{"formula": "B2ClBr5", "sg": "Pm", "xc": "MGGAC", "theoretical energy band gap [eV]": 4.88}
{"formula": "C6H5ClN2O2", "sg": "Pc", "case": "at 0.5 GPa", "xc": "r²SCAN+D3(BJ)", "theoretical energy band gap [eV]": 1.52}
{"formula": "cubic FeAl12", "sg": "No. 204", "xc": "DFT-PBEsol", "theoretical energy band gap [eV]": 0.00}
{"formula": "orthorhombic FePbSi", "sg": "No. 46", "xc": "PBEsol+DMFT", "remark": "not the ground state", "theoretical energy band gap [eV]": 0.00}